DFT results

HSE06 predicts that InGaAl4Sb4As2 [Cm] has an energy of mixing from InGaAl4Sb6 and InGaAl4As6 in the Cm structure of 32.34 meV/atom.